Simulation summary

Task: estimate the r²SCAN+rVV10 result for C₄H₈N₁₂O₆ (No. 14).
Answer: average atomic basin volume of carbon from Bader analysis 6.4 Å³, average atomic basin volume of hydrogen from Bader analysis 2.8 Å³, average atomic basin volume of oxygen from Bader analysis 15.2 Å³ and average atomic basin volume of nitrogen from Bader analysis 11.6 Å³

Q: What does r²SCAN+rVV10 give for C₆H₁₅AgF₆N₃P (No. 2)?
A: The electron effective mass along an axis tilted 6 degrees from [101] is 1.1 m₀, the conduction-band effective mass 4° off the ac-plane normal is 1.7 m₀ and the me* at 22° from a is 3.5 m₀.

Q: What does r2SCAN give for Ca3Zn2Si3 (Cmcm)?
A: The ħω_p is 2.52 eV, the rms Fermi velocity ⟨v_F²⟩^(1/2) is 4.11 ×10⁵ m/s, the ρ0 × λ is 36.4 ×10⁻¹⁶ Ω m², the lowest Drude plasma frequency is 1.60 eV, the Drude plasma energy (maximum over directions) is 3.29 eV and the resistivity × MFP along the best axis is 26.0 ×10⁻¹⁶ Ω m².

Task: estimate the r2SCAN result for Nd₂BaO₄ (No. 62).
Answer: B/G 2.01, speed of sound (longitudinal) 5.00 km s⁻¹, shear sound velocity 2.74 km s⁻¹, mean sound speed 3.05 km s⁻¹, θ_Debye 352 K and κL,min 0.87 W/m-K